Computed values

Within r2SCAN meta-GGA, LuPt2Si2 (lutetium platinum silicide) in Cmme is found to have a bulk modulus of 172 GPa. Li3Co2(PO4)(P2O7) in P1 (element: Li) was studied in r²SCAN+U, where its energy above rivals once emptied of Li equals 107 meV per atom.